DFT results

Crystal; Space group; Case; Functional; Remark; Result
zirconium copper silicide ZrCuSi₂; P4/nmm; (100) facet, 5.5 Å thick film; RPBE; -; mean density of states in a window of roughly ±0.2 eV centred on EF 0.531 states/eV per atom
MgSiP2; R-3m; (10-10) surface, 7.1 Å film; DFT-r2SCAN; doubtful; mean density of states in a window of roughly ±0.2 eV centred on EF 0.252 states/eV per atom
titanium nitride TiN; -; (001) facet, 6.3 Å thick film; DFT-PBEsol; -; mean density of states in a window of roughly ±0.2 eV centred on EF 0.390 states/eV per atom
Ta-Ru-Co-Al compound TaRuCoAl; P4mm; (110) facet, 6.6 Å thick film; DFT-PBE; doubtful; mean density of states in a window of roughly ±0.2 eV centred on EF 0.522 states/eV per atom
Ir-Pd compound Ir₂Pd; I4/mmm; (100) facet, 6.9 Å thick film; DFT-PBEsol; -; mean density of states in a window of roughly ±0.2 eV centred on EF 1.817 states/eV per atom
hcp Ag; P63/mmc; (0001) surface, 12.0 Å film; DFT-PBEsol; -; mean density of states in a window of roughly ±0.2 eV centred on EF 0.298 states/eV per atom
technetium oxide TcO₂; P2₁/c; (010) facet, 9.5 Å thick film; revPBE; -; mean density of states in a window of roughly ±0.2 eV centred on EF 0.546 states/eV per atom
Zr2Ag; I4/mmm; (001) surface, 17.9 Å film; optB88-vdW; -; mean density of states in a window of roughly ±0.2 eV centred on EF 1.050 states/eV per atom
nickel selenide NiSe; P4/nmm; 2D form, number of layers: 1; DFT (LDA); doubtful; mean density of states in a window of roughly ±0.2 eV centred on EF 1.401 states/eV per atom
Ni-Fe compound Ni₃Fe; I4/mmm; (100) facet, 7.0 Å thick film; DFT-PBEsol; -; "mean density of states in a window of roughly ±0.2 eV centred on EF 1.155 states/eV per atom; spin polarization ratio near the Fermi energy -64.34 %; maximum local spin moment 2.985 Bohr magnetons"
Ru-Ir compound RuIr; P-6m2; (11-20) facet, 5.4 Å thick film; DFT-PBEsol; -; mean density of states in a window of roughly ±0.2 eV centred on EF 1.625 states/eV per atom
HfTiSi4; F222; -; PW91; -; mean density of states in a window of roughly ±0.2 eV centred on EF 0.347 states/eV per atom
Au; -; film, in (111) orientation,, thickness ≈ 12 Å, Ag substituted for the outermost Au; DFT-PBE; -; mean density of states in a window of roughly ±0.2 eV centred on EF 0.288 states/eV per atom
Mn-Au compound MnAu₄; I4/m; (110) facet, 9.1 Å thick film; DFT (LDA); -; "mean density of states in a window of roughly ±0.2 eV centred on EF 0.403 states/eV per atom; spin polarization ratio near the Fermi energy -24.18 %; maximum local spin moment 3.937 Bohr magnetons"
(110) BaPbSO₆ surface; F-43m; 5.9 Å thick film; DFT-PBE; doubtful: the cells may differ in a second way, such as a distortion that only some of them made, so their differences needn't come from the stated change; mean density of states in a window of roughly ±0.2 eV centred on EF 1.359 states/eV per atom
Sr-Pd-Pb compound Sr₄PdPb; Pmn2₁; (100) facet, 8.0 Å thick film; DFT-PBE; -; mean density of states in a window of roughly ±0.2 eV centred on EF 0.513 states/eV per atom